r²SCAN gives ordered USe0.5S0.5 (R-3m) a magnetic moment of 0.00 μB per atom.
r²SCAN predicts that YUB8 (Cmmm) has a magnetic moment of 0.00 μB per atom.
r2SCAN+U gives Zn2FeInO5 (P63/mmc) a magnetic moment of 0.00 μB per atom.
r²SCAN gives CsRbKAs7 (P1) a magnetic moment of 0.00 μB per atom.
r2SCAN+U predicts that KFeI4 (I41/a) has a magnetic moment of 0.00 μB per atom.
PBEsol gives La2PtSe4 (I-42d) a magnetic moment of 0.00 μB per atom.
r²SCAN gives TmMg3TlPb3 (P63/mmc) (remark: 4f moments left out) a magnetic moment of 0.00 μB per atom.
r²SCAN predicts that Li7GaSi2 (Amm2) has a magnetic moment of 0.00 μB per atom.
r2SCAN+rVV10 gives Cd6RhCl3 (R-3c) a magnetic moment of 0.00 μB per atom.
r2SCAN+rVV10 predicts that BaOs2Ge2 (I4/mmm) has a magnetic moment of 0.00 μB per atom.
r²SCAN predicts that CuF2 (Pbca) has a magnetic moment of 0.00 μB per atom.
r2SCAN+U predicts that Na2NiPdF6 (R3) has a magnetic moment of 0.00 μB per atom.
PBEsol gives Ho5Tl3 (P63/mcm) (remark: 4f moments left out) a magnetic moment of 0.00 μB per atom.
r2SCAN+rVV10 gives Gd4BiO4Br (P42/mmc) a magnetic moment of 0.00 μB per atom.
PBEsol gives LiH6AsO6 (P31c) a magnetic moment of 0.00 μB per atom.
r²SCAN gives Mn3Bi2Sb (P63/mmc) a magnetic moment of 1.95 μB per atom.
r2SCAN+U gives AlWO4 (C2/m) a magnetic moment of 0.00 μB per atom.
r²SCAN gives Gd2BeSi2 (P4/mbm) a magnetic moment of 0.00 μB per atom.
PBEsol gives Ta5Ge3C (P63/mcm) a magnetic moment of 0.00 μB per atom.
r²SCAN gives YCo3NiCu (P-6m2) a magnetic moment of 0.79 μB per atom.
r²SCAN predicts that Ba2LaRuO6 (C2/m) has a magnetic moment of 0.00 μB per atom.
PBE predicts that Ti3HC2O2 (P-3m1) has a magnetic moment of 0.00 μB per atom.
r²SCAN predicts that BaCrS2 (P4/nmm) has a magnetic moment of 0.00 μB per atom.
PBE gives AlAsO4 (Cmmm) a magnetic moment of 0.00 μB per atom.
r²SCAN predicts that LiMn3P2 (P-4m2) (remark: the magnetic order is undecided) has a magnetic moment of 0.00 μB per atom.
r²SCAN predicts that Pd2AuBi (Fm-3m) has a magnetic moment of 0.00 μB per atom.
r2SCAN+rVV10 gives NaNiAsO4 (R-3) a magnetic moment of 0.00 μB per atom.
r2SCAN+U gives Ni2FeOF5 (P-421m) a magnetic moment of 0.00 μB per atom.
r²SCAN predicts that TaO2Te (P21/m) has a magnetic moment of 0.00 μB per atom.
PBE gives Cs5Nb2S4Cl9 (Immm) a magnetic moment of 0.00 μB per atom.
r2SCAN+rVV10 predicts that Li3CrCl6 (C2/m) (remark: the magnetic order is undecided) has a magnetic moment of 0.00 μB per atom.
PBE gives Tl2PdPtF6 (Fm-3m) a magnetic moment of 0.00 μB per atom.